DFT results

| compound | symmetry | case | theory | result |
|---|---|---|---|---|
| MgB4 | Pnma | - | r2SCAN | r2SCAN Boltzmann-transport lattice thermal conductivity κ_l along the best-conducting direction at 300 K 16.83 W/(m K); relative increase in r²SCAN κ_lat at T = 300 K on removing phonon-isotope scattering 8.6 % |
| O2 Pr2 Sb1 | I4/mmm, #139 | wavelength: 555, thickness: 200 | PBEsol, for the best-conducting or the mean polarisation | lowest plasmon energy (best-conducting or mean polarization) 1.92 eV |
| Cl1 O2 Sb1 Sr1 | Cmcm, #63 | - | G0W0@r2SCAN, with spin-orbit coupling where it matters, at 300 K | m*_DOS (holes, G0W0) 6.09 m_0 |
| C1 Sn1 Zr3(011) | Cmcm, #63 | - | r2SCAN | electron work function 3.60 eV |
| BeTe | F-43m | - | an optimally tuned hybrid (PBE-based, with a spin-orbit correction) | computed optimally tuned hybrid-functional separation between the lowest direct gap and the fundamental gap 1.80 eV |
| Cs2 Hf3 Se6 | C2/m, #12 | - | r2SCAN+rVV10 | ħω_p,a 3.71 eV; ω_p (E ∥ b) 3.73 eV; ω_p (E ∥ c) 1.11 eV; largest principal plasma frequency 3.73 eV |
| In1 Na1 Te2 | I-42d, #122 | - | r2SCAN+rVV10 | bulk modulus 20 GPa |
| Ag2 Cu2 S4 Ti1 | I-42m, #121 | carriers: both | PBEsol, with the gap widened to HSE06's | high-frequency dielectric constant with the band gap corrected to the HSE06 value 7.4; ε_static (E_g widened to the HSE06 value) 13.7 |
| In1 Mg2 N1 | P63/mmc, #194 | - | r2SCAN | phonon MFP at 50% of cumulative κ_L at 300 K from the Boltzmann transport equation with r2SCAN 11.4 nm; Γ_4ph/Γ_total of heat-carrying phonons at 300 K (r2SCAN, BTE) 12.2 %; relative increase in r²SCAN κ_lat at T = 300 K on removing phonon-isotope scattering 5.31 % |
| In1 Sb3 Se6 | P21/m, #11 | - | HSE06 | computed direct band gap 0.64 eV; computed band gap including spin-orbit coupling 0.60 eV |
| C2 Hf1 Zr1 | P4/mmm, #123 | - | r2SCAN+rVV10 | ħω_p,a 3.23 eV; ω_p (E ∥ b) 3.23 eV; ω_p (E ∥ c) 3.34 eV; largest principal plasma frequency 3.34 eV |
| Be1 Ni3 Sc2(10-13) | P63/mmc, #194 | NM calculation | r2SCAN | surface energy 1.94 J/m² |
| Pb3 Sb8 | R-3m, #166 | - | r2SCAN+rVV10 | plasma frequency anisotropy ω_p,mid/ω_p,max along the principal axes 1; solar absorptance of a flat surface 25 %; daylight transmittance at a film thickness of 10 nm 10 %; localized surface plasmon resonance quality factor −ε_1/ε_2 at 633 nm 0.70; R(633 nm) 79 %; polarization-dependent reflectance difference (633 nm) 3 points |
| Au1 Ca2 N1(011) | Cmcm, #63 | - | r2SCAN | surface energy 0.78 J/m² |
| Fe7 Ga1 | I4/mmm, #139 | - | r2SCAN | shear modulus G 60 GPa; modulus of elasticity in tension 160 GPa |
| In2 Se1 Te2 | Cc, #9 | - | HSE06 | computed bandgap 1.78 eV |